| crystal | space group | case | method | remark | result |
|---|---|---|---|---|---|
| (10-10) omega-Ti surface | - | thickness t = 18.5 Å | rev-vdW-DF2 | - | density of states within about 0.2 eV of the Fermi energy 1.151 states/eV per atom |
| (110) cubic Li₂MgTl surface | Fm-3m | thickness t = 4.7 Å | PW91 | - | density of states within about 0.2 eV of the Fermi energy 0.470 states/eV per atom |
| (110) bcc Sr surface | - | thickness t = 9.9 Å | PW91 | doubtful | density of states within about 0.2 eV of the Fermi energy 1.113 states/eV per atom |
| (100) tetragonal CaPd₂As₂ surface | I4/mmm | thickness t = 6.4 Å | LDA | doubtful | density of states within about 0.2 eV of the Fermi energy 0.411 states/eV per atom |
| LiAg2 | P-3m1 | - | WC+SOC | - | density of states within about 0.2 eV of the Fermi energy 0.285 states/eV per atom; Fermi-surface average of v_F 10.87 10⁵ m/s |
| (110) tetragonal Ru₂PtCoAl₂ surface | P4mm | thickness t = 8.2 Å | r2SCAN | - | density of states within about 0.2 eV of the Fermi energy 0.577 states/eV per atom; spin polarisation in the vicinity of the Fermi level -2.17 %; largest on-site spin moment 1.840 Bohr magnetons |
| (111) cubic LuIn₃ surface | Pm-3m | thickness t = 5.2 Å | LDA | doubtful | density of states within about 0.2 eV of the Fermi energy 0.774 states/eV per atom |
| hcp Ag | P63/mmc | (0001) surface, 7.0 Å film | PBEsol | doubtful | density of states within about 0.2 eV of the Fermi energy 0.305 states/eV per atom |
| (11-20) PdCoO₂ delafossite surface | - | thickness t = 4.2 Å | PBE | - | density of states within about 0.2 eV of the Fermi energy 0.840 states/eV per atom |
| Cu2ZnPbS4 | I-4 | (100) surface, 13.9 Å film | revPBE+D3(BJ) | - | density of states within about 0.2 eV of the Fermi energy 0.663 states/eV per atom |
| (001) rock-salt HfC surface | - | thickness t = 4.6 Å | WC | doubtful | density of states within about 0.2 eV of the Fermi energy 0.132 states/eV per atom |
| (0001) rhombohedral Fe₄CoNi₂ surface | R-3m | thickness t = 5.7 Å | PBE | - | density of states within about 0.2 eV of the Fermi energy 1.067 states/eV per atom; spin polarisation in the vicinity of the Fermi level -70.32 %; largest on-site spin moment 3.037 Bohr magnetons |
| (10-10) hexagonal Hf₂S surface | P6₃/mmc | thickness t = 5.9 Å | revPBE | - | density of states within about 0.2 eV of the Fermi energy 1.212 states/eV per atom |
| TaNbC₂ | - | (10-10)-oriented film, ~8 Å thick, outermost C replaced by Ge | PBEsol | - | density of states within about 0.2 eV of the Fermi energy 0.751 states/eV per atom |
| ThRh2Si2 | I4/mmm | - | PBEsol | - | density of states within about 0.2 eV of the Fermi energy 0.513 states/eV per atom |
| (11-20) hexagonal Ni₄InSb surface | P-6m2 | thickness t = 4.3 Å | LDA | - | density of states within about 0.2 eV of the Fermi energy 1.153 states/eV per atom |